Task: estimate the r2SCAN ΔSCF on r2SCAN+rVV10 geometries result for a surface Rh atom (bonded to 9 Rh, and to O of the adsorbate; level with the adsorbate-free surface's top heavy atom) beside intact adsorbed dicobalt hexacarbonyl tert-butylacetylene on bare Rh(111) (coverage 1.01 per nm²) (remark: its lab check passed, but had no case like this; at best metastable, as a reacted form is lower).
Answer: Fermi-referenced Rh 3d5/2 XPS binding energy calibrated to a single measured peak 306.86 eV, Rh 3d5/2 relative binding energy (substrate line set to zero) -0.36 eV, initial-state part of BE(Rh 3d5/2) − BE(substrate Rh 3d5/2) -0.41 eV and final-state term of ΔEB(Rh 3d5/2) relative to the substrate peak 0.05 eV